{"formula": "cleavage of iodine from surface-bound SiH3I, with SiH3 and I both staying adsorbed, on CoSi2(111) terminated by silicon", "xc": "RPBE//rev-vdW-DF2", "remark": "the reactant is unbound in this method, so this means little", "activation barrier relative to the adsorbed reactant [eV]": 0.74}
{"formula": "reaction RuCp2* → Ru(Cp)* + (Cp)* on Ru(10-11)", "xc": "RPBE//rev-vdW-DF2", "remark": "the saddle is mainly another motion than the bond's breaking; the reactant is unbound in this method, so this means little", "activation barrier relative to the adsorbed reactant [eV]": 1.23}
{"formula": "reaction Ir(MeCp)(chd)* → Ir(cyclo[CH2CHCHCHCHCH])(MeCp)* + H* on Ir(111) precovered with 1.2 (MeCp) per nm²", "case": "1.61 nm² cell, chd: 1,3-cyclohexadiene", "xc": "optB88-vdW//rev-vdW-DF2", "remark": "the same calculation in rev-vdW-DF2 missed its lab check on clean surfaces' barriers", "activation barrier relative to the adsorbed reactant [eV]": 0.65}
{"formula": "dissociation of adsorbed CCHCHCHC to adsorbed CHCHCHC and C on the Ru/Si termination of CsCl-type RuSi(110)", "xc": "optB88-vdW//rev-vdW-DF2", "remark": "the same calculation in rev-vdW-DF2 missed its lab check", "activation barrier relative to the adsorbed reactant [eV]": 1.65}
{"formula": "reaction cyclo[CH(SiCl)CHCHCHCH]* → cyclo[CH(Si)CHCHCHCH]* + Cl* on Si-terminated ZrSi2(021) (axes c < a < b)", "xc": "RPBE//rev-vdW-DF2", "activation barrier relative to the adsorbed reactant [eV]": 0.23}
{"formula": "surface dissociation step AlCl3I* + * → AlCl3* + I* on Al/Sc-terminated Al3Sc(111)", "xc": "RPBE//rev-vdW-DF2", "activation barrier relative to the adsorbed reactant [eV]": 0.23}
{"formula": "Mo(CO)4* → Mo(CO)3* + CO* on the Mo/N-terminated β-Mo2N(001) surface", "xc": "RPBE//rev-vdW-DF2", "remark": "a bond is so stretched that an adsorbate may be little more than its pieces; a ligand is bound by another atom than usual; the saddle has no imaginary mode on a rigid slab", "activation barrier relative to the adsorbed reactant [eV]": 0.43}
{"formula": "the reaction BHCl* → BCl* + H* on Mo(110)", "xc": "optB88-vdW//rev-vdW-DF2", "remark": "the same calculation in rev-vdW-DF2 missed its lab check", "activation barrier relative to the adsorbed reactant [eV]": 0.25}